We ran r2SCAN on the complex formed by substitutional Hf on the Al site and substitutional O on the N site in Al1 N1 (charge -2) and found that its Bader charge of Al (one atom 2.0 Å from the defect's centre, the lower in value of 2 sorts there) is 2.12 e, its Bader charge of Al (one atom 2.0 Å from the defect's centre, the higher in value of 2 sorts there) is 2.25 e, its Bader charge of Al (one atom 2.5 Å from the defect's centre) is 1.35 e, its Bader charge of N (one atom 2.5 Å from the defect's centre) is -2.23 e, its Bader charge of N (one atom 2.7 Å from the defect's centre) is -2.40 e and its Bader charge of Al (one atom 2.9 Å from the defect's centre) is 2.40 e.